First-principles data

1. TiO2 (titanium dioxide) (space group Pnma), (0 1 0) surface plane, 3.7 Å thick film: DFT-HSE06 electron affinity 3.79 eV [experimental value: TiO2 (phase not stated): electron affinity = 3.9 eV]
2. ordered Zr0.5Ti0.5O2(1 0 0) (space group Pmn2_1), 3.9 Å thick film: DFT-PBEsol electron affinity 3.38 eV
3. BaBiClO2(1 0 0) (space group Cmcm), 11.6 Å thick film: DFT-PBE electron affinity 4.34 eV
4. GeSb2Te4 (GST124) (space group R3m), ultrathin sheet, number of layers: 1: rev-vdW-DF2 (remark: doubtful) electron affinity 4.93 eV
5. SiO2 (space group Pna21), (100) surface, 10.3 Å film: DFT-PBE electron affinity 4.64 eV [experimental value: SiO2 (amorphous): electron affinity = 0.9 eV (298 K)]
6. Bi2Te3 (space group R-3m), sheet, 2 layers: DFT-HSE06 electron affinity 4.32 eV [experimental value: Bi2Te3 (R-3m): electron affinity = 5.2 eV]
7. TaAs (tantalum arsenide) (space group I4_1md), (1 1 0) surface plane, 6.1 Å thick film: DFT-r2SCAN electron affinity 4.10 eV
8. O4RuW(0 0 1) (space group P-42_1m), 5.7 Å thick film: DFT-r2SCAN electron affinity 4.90 eV
9. Hf2S6Zr (space group C2/m), ultrathin sheet, number of layers: 1: vdW-DF-C09 electron affinity 5.27 eV
10. rock-salt cadmium sulfide(0 0 1), 5.4 Å thick film: DFT-PBEsol electron affinity 4.48 eV [experimental value: CdS (P63mc): electron affinity = 4.5 eV]
11. ordered Cd0.25Zn0.75O(11-20) (space group P3m1), 6.6 Å thick film: DFT (LDA) electron affinity 5.23 eV
12. LaTaO4 (lanthanum tantalate) (space group P2/c), (0 1 0) surface plane, 17.0 Å thick film: DFT-PBEsol electron affinity 2.99 eV
13. SnO2 (tin dioxide), O-site P (P_O) in a sheet, doped with 7.14% phosphorus: DFT-PBEsol (remark: doubtful) electron affinity 6.70 eV
14. rock-salt PbSe (space group Fm-3m), (001) surface, 18.6 Å film: WC electron affinity 3.84 eV [experimental value: PbSe (Fm-3m): electron affinity = 4.2 eV]
15. InSbSeTe2, ultrathin sheet: DFT-HSE06 (remark: doubtful) electron affinity 4.12 eV
16. wurtzite magnesium telluride(11-20) (space group P6_3mc), 9.1 Å thick film: DFT (LDA) electron affinity 3.61 eV